* MgNi (space group P4/mmm): MS2 DOS within ~0.2 eV of EF 0.342 states/eV per atom, average vF 6.151 10⁵ m/s
* Pt2Zn2Ga (space group P-3m1): PBEsol DOS within ~0.2 eV of EF 0.413 states/eV per atom, G_VRH 37.51 GPa, Young's modulus E in the Hill approximation 104.0 GPa, C11 210.2 GPa, C12 125.2 GPa, C13 113.7 GPa
* Cu2ZrP2 (space group P-3m1): MS2 DOS within ~0.2 eV of EF 0.131 states/eV per atom
* PdNO2Br6 (space group Cmmm), at 1.5 GPa: rVV10 DOS within ~0.2 eV of EF 0.858 states/eV per atom
* Ag2MgZnAs2 (space group P-4m2): r2SCAN DOS within ~0.2 eV of EF 0.064 states/eV per atom
* Ca2Au3Si (space group R-3m): r2SCAN DOS within ~0.2 eV of EF 0.353 states/eV per atom, direction-averaged Drude plasma frequency 5.651 eV, free-carrier plasma energy in the ab plane 5.157 eV, ħω_p,c 6.528 eV, direction-averaged ρλ 14.07 10⁻¹⁶ Ω m², in-plane ρλ product 15.71 10⁻¹⁶ Ω m²
* LaCo2SnSi (space group I4mm), constrained to the LaCo2SiGe lattice: LDA DOS within ~0.2 eV of EF 0.710 states/eV per atom
* ZrAl2 (space group P6/mmm): r2SCAN DOS within ~0.2 eV of EF 0.359 states/eV per atom
* Fe5Si (space group Cmmm): r2SCAN DOS within ~0.2 eV of EF 0.547 states/eV per atom, spin polarisation near the Fermi level -35.41 %, max. atomic spin moment ms 2.767 μB
* LaPdSn (space group P-6m2): BEEF-vdW DOS within ~0.2 eV of EF 0.470 states/eV per atom, average vF 4.554 10⁵ m/s
* ordered Sn0.5Ge0.5 (space group P-3m1): HSE06 DOS within ~0.2 eV of EF 0.127 states/eV per atom
* TiTaSb (space group I4/mmm): HSE06 DOS within ~0.2 eV of EF 0.413 states/eV per atom